Computed values

* a-In-Ga-O (cation ratio In:Ga = 1:1), Ga atom (neighbours O at 1.86, 1.88, 1.89, 1.97 and 1.98 Å; nearest metal Ga at 2.88 Å; 3.97 Å from the defect) at an O vacancy (charge +2; the missing O was bonded to 2 In and 1 Ga; nearest metals In at 2.1 Å, In at 2.7 Å, Ga at 3.0 Å, Ga at 3.0 Å and Ga at 3.2 Å): DFT-r2SCAN (remark: not checked against measurements; a learned potential made the glass; includes a lasting rearrangement of the glass; without the cell's charged background, about 0.2 eV higher per unit of positive charge; with the core hole its sign may differ) initial-state contribution to the Ga 1s binding energy shift from the average over Ga atoms in the defect-free film -0.39 eV, Ga 1s binding energy shift without final-state effects, relative to the same atom in the absence of the defect -0.25 eV